compound	space group	system	theory	result
ZnAu7	I4/mmm, No. 139	-	r²SCAN	shear modulus 21 GPa; Young's modulus 61 GPa
HgGaGeI	Pmma	-	HSE06+D3	calculated least direct gap 1.13 eV; calculated band gap with spin-orbit coupling 1.09 eV; density 6.39 g/cm³; energy above competing phases 134 meV/atom
Y23Ir20	P-3m1	-	LDA	energy of formation -0.77 eV/atom
Zn3B2O6	R-3c, No. 167	-	HSE06	energy of formation -1.94 eV/atom
CuBS2	P4_12_12, No. 92	-	r²SCAN	volume 14.8 Å³/atom
brownmillerite Fe2Sr2O5	Ima2, No. 46	-	r2SCAN+U	bulk modulus 128 GPa
Zn3MgO4	R3m, No. 160	-	r2SCAN+rVV10	net moment 0.00 μB/atom
ZnCuAgSiSe4	I-4, No. 82	-	HSE06	calculated least direct gap 1.92 eV; calculated band gap with spin-orbit coupling 1.87 eV; density 5.27 g/cm³; energy above competing phases -6 meV/atom
kyanite-type Al2GeO5	-	F interstitial	r2SCAN, against HSE06's band edges	defect's acceptor level, above the valence-band top 2.52 eV
Heusler AlTiFe2	-	(110) surface	r²SCAN	work function 4.49 eV
Cu3La	Cmcm, No. 63	-	r2SCAN+rVV10	volume 17.2 Å³/atom
Cs4Sn(SH)3(SeH)3	R3c	-	derived from HSE06, and from the study of self-trapping (r2SCAN, with the carrier's self-interaction removed), with any spin-orbit correction	calculated band gap, with any spin-orbit shift, less the depth of the self-trapped hole's level 1.83 eV